{"compound": "Ti4Se5", "space_group": "P-1", "method": "r2SCAN meta-GGA", "density [g/cm³]": 5.45, "energy above competing phases [meV/atom]": 103, "cohesive energy [eV/atom]": 4.73}
{"compound": "B2O3", "space_group": "C2", "method": "GGA-PBE", "computed least direct gap [eV]": 6.58}
{"compound": "Cs3LaF6", "space_group": "C2/m", "method": "r2SCAN meta-GGA", "volume [Å³/atom]": 25.6}
{"compound": "Rh2Si", "space_group": "Pnma", "method": "r2SCAN meta-GGA", "magnetic moment [μB/atom]": 0.00}
{"compound": "Rb2TlCoCl6", "space_group": "Fm-3m", "system": "no spin", "method": "r²SCAN+rVV10", "formation energy [eV/atom]": -1.55}
{"compound": "NaCrO3", "space_group": "C2/c", "method": "GGA-PBE", "volume [Å³/atom]": 14.0}
{"compound": "NiMnF4", "space_group": "I41md", "method": "r²SCAN+U", "formation energy [eV/atom]": -2.62}
{"compound": "CoAlCrO4", "space_group": "Imma", "method": "r²SCAN+U", "computed band gap [eV]": 2.88}
{"compound": "Fe2Ge", "space_group": "Pbcm", "method": "r2SCAN meta-GGA", "magnetic moment [μB/atom]": 1.27}
{"compound": "CdBrCl", "space_group": "P-3m1", "method": "HSEsol", "formation energy [eV/atom]": -1.12}
{"compound": "AgBiTe2", "space_group": "P3m1", "method": "r²SCAN+rVV10", "shear modulus [GPa]": 14, "Young's modulus [GPa]": 37}
{"compound": "BaTa2O6", "space_group": "P-31m", "method": "r2SCAN meta-GGA", "volume [Å³/atom]": 15.7}